crystal	space group	system	theory	remark	distance from the Ir atom to its nearest neighbour, O (charge +3) [Å]	displacement of the Ir atom from the lattice site (charge +3) [Å]
rutile titania	P4_2/mnm	Ti-site Ir (Ir(Ti))	r2SCAN	this charge state isn't settled	1.89	0.01